Simulation summary

formula	symmetry	measured	functional	result
silver tungsten sulfide	I-42m, #121	-	r2SCAN+rVV10	theoretical density 5.23 g/cc; energy relative to the most stable decomposition products 106 meV atom⁻¹; crystal binding energy relative to isolated atoms 4.21 eV per atom
RhPtSb2	P-3m1, #164	-	OFR2	theoretical density 11.43 g/cc; DOS(EF) 0.47 per eV per atom
Y26Ni5Co9Si13I25	R3, #146	-	r²SCAN	theoretical density 5.09 g/cc; energy relative to the most stable decomposition products 32 meV atom⁻¹; crystal binding energy relative to isolated atoms 4.53 eV per atom; DOS(EF) 0.32 per eV per atom
Mg2Nb3N5	C2/m, #12	-	r²SCAN	theoretical density 6.39 g/cc; energy relative to the most stable decomposition products 95 meV atom⁻¹; crystal binding energy relative to isolated atoms 5.92 eV per atom; DOS(EF) 0.22 per eV per atom
low-pressure magnesium boron nitride	-	density 2.39 g/cm³ (hexagonal, Mg3BN3(I), low-pressure phase)	r²SCAN	theoretical density 2.42 g/cc; energy relative to the most stable decomposition products 12 meV atom⁻¹; crystal binding energy relative to isolated atoms 4.71 eV per atom
TlOCl	Pmmn	-	optB86b-vdW	theoretical density 6.61 g/cc
TlYO2	R-3m, #166	-	r2SCAN+rVV10	theoretical density 8.11 g/cc; energy relative to the most stable decomposition products 92 meV atom⁻¹; crystal binding energy relative to isolated atoms 5.71 eV per atom
Sr3CuZn2Si3	Cmcm, #63	-	r²SCAN	theoretical density 4.26 g/cc; energy relative to the most stable decomposition products 1 meV atom⁻¹; crystal binding energy relative to isolated atoms 3.40 eV per atom; DOS(EF) 0.19 per eV per atom